With MACE-MPA-0+D3(BJ) (machine-learned potential), we obtain for SnBaCe2O6 [R3, no. 146] a softest optical mode frequency at q = 0 (negative if unstable) of -61.63 cm⁻¹. Calculations on Si3Sn [P-4m2] (+1.6% biaxial strain in the (001) plane) with MACE-MPA-0 (machine-learned potential) yield a softest optical mode frequency at q = 0 (negative if unstable) of 111.8 cm⁻¹. With PBEsol, we obtain for cubic perovskite magnesium titanium trioxide a softest optical mode frequency at q = 0 (negative if unstable) of -248.9 cm⁻¹, a one-third of the trace of the high-frequency dielectric tensor of 6.431, a long-wavelength refractive index n∞ averaged over polarisation directions of 2.536 and a signed birefringence (nε − nω) of 0.000. Measurements on MgTiO3 (geikielite (hexagonal), R-3) find a refractive index of 2.19 (mean index). Calculations on a 2D sheet of TiSSe (+3% biaxial strain in its plane) with PET-OMat-S (machine-learned potential) yield a softest optical mode frequency at q = 0 (negative if unstable) of 28.07 cm⁻¹.